According to harmonic transition-state theory on r2SCAN+rVV10//rev-vdW-DF2, the Ir(CH2CHCH2)2* fragmentation step giving Ir(CH2CHCH2)* + CH2CHCH2* on an Ir(100) slab (remark: the same calculation in rev-vdW-DF2 missed its lab check on barriers; close to its periodic image, so may depend on the cell's size; an earlier saddle may be higher) has a base-10 logarithm of the forward reaction rate constant in s⁻¹ at 200 °C of 10.2, a base-10 logarithm of the forward reaction rate constant in s⁻¹ at 300 °C of 10.5, a base-10 logarithm of the forward reaction rate constant in s⁻¹ at 400 °C of 10.8 and a log10 of the reverse reaction rate per site in s⁻¹ at unit coverages and 300 °C of 8.4.